1. InLiO (space group C2/m): PBE+D3 mean density of states in a window of roughly ±0.4 eV centred on EF 0.172 states/eV per atom
2. HfMo₂N₃ (space group C2/m), +1.6% strain applied along the [010] axis: DFT (PBE) mean density of states in a window of roughly ±0.4 eV centred on EF 0.369 states/eV per atom, total energy per atom referenced to zero strain 3.002 meV per atom, uniaxial normal stress (compression negative) 6.097 GPa
3. Ru2Si (space group Pnma): DFT (PBEsol) mean density of states in a window of roughly ±0.4 eV centred on EF 0.777 states/eV per atom
4. Au2In6Sn (space group P-3m1), P-3m1 order with 33% unlike pairs: LAK (remark: doubtful) mean density of states in a window of roughly ±0.4 eV centred on EF 0.305 states/eV per atom
5. Hf5NbC6 (space group C2/m), +2% biaxial strain in the (001) plane: TPSS mean density of states in a window of roughly ±0.4 eV centred on EF 0.189 states/eV per atom
6. RuCo₃Si₈ (space group Cmmm): TPSS mean density of states in a window of roughly ±0.4 eV centred on EF 0.394 states/eV per atom
7. W₂TiTaO₈ (space group Cm), lattice fixed to that of W₂TiVO₈: revTPSS mean density of states in a window of roughly ±0.4 eV centred on EF 0.179 states/eV per atom
8. Fe₇Co₄Ni₃ (space group P4/mmm): RPBE mean density of states in a window of roughly ±0.4 eV centred on EF 0.931 states/eV per atom, electron spin polarization in an energy window around EF -64.47 %, maximum local spin moment 2.791 Bohr magnetons
9. ordered W₀.₅Mo₀.₅Te₂ (space group Pm), -1% (001) biaxial strain: rev-vdW-DF2 mean density of states in a window of roughly ±0.4 eV centred on EF 0.301 states/eV per atom
10. PbSi₃C₂Ge₂ (space group P3m1), lattice fixed to that of SnSi₃C₂Ge₂: DFT (PBE) mean density of states in a window of roughly ±0.4 eV centred on EF 0.240 states/eV per atom
11. SnFeGe (space group Ima2), ferromagnetic (001) planes stacked antiferromagnetically: DFT (PBE) mean density of states in a window of roughly ±0.4 eV centred on EF 0.433 states/eV per atom, maximum local spin moment 1.624 Bohr magnetons
12. ordered Hf₀.₅Ti₁.₅N (space group Pmn2₁), -1.2% (001) biaxial strain: WC mean density of states in a window of roughly ±0.4 eV centred on EF 0.510 states/eV per atom
13. RuPt₂Ni₃Si₆ (space group P4mm): optB88-vdW mean density of states in a window of roughly ±0.4 eV centred on EF 0.295 states/eV per atom, electron spin polarization in an energy window around EF 8.02 %, maximum local spin moment 0.468 Bohr magnetons
14. T2-Mo₅B₂Si, P = 10 GPa: r2SCAN meta-GGA mean density of states in a window of roughly ±0.4 eV centred on EF 0.565 states/eV per atom
15. Sn₇Si₅ (space group P3m1), -2% (0001) biaxial strain: DFT (PBEsol) mean density of states in a window of roughly ±0.4 eV centred on EF 0.160 states/eV per atom, average in-plane stress (tensile positive) -2.220 GPa
16. ordered Ta₀.₅Nb₀.₅C (space group P6̄): DFT (PBE) mean density of states in a window of roughly ±0.4 eV centred on EF 0.539 states/eV per atom